Computed values

Formula & System & Theory & Remark & Core-level N 1s binding-energy shift (relative to N bonded to 2 C and Ti in gaseous Ti(NEtMe)4) [eV] \\
\hline
α-cristobalite SiO2(101) with 4.9 single silanols per nm² & N atom (in C12H33N4Ti; bonded to 2 C and Ti; N-C 1.45 to 1.46 Å, N-Ti 1.98 Å) of reacted Ti(NEtMe)4 (turned into C12H33N4Ti (with H from the slab, on O)), coverage 0.61 per nm² & PBEsol ΔSCF on r²SCAN+rVV10 geometries & not checked against measurements; other products may be lower & 0.02 \\